Compound  Space group  Case  Method  Remark  Surface formation energy [J/m^2]
ordered Hf0.5Zr0.25Ti0.25N  R-3m  (11-20) slab, 7.9 Å thick layer  HSE06  doubtful: it includes the strain energy of another functional's geometry  2.85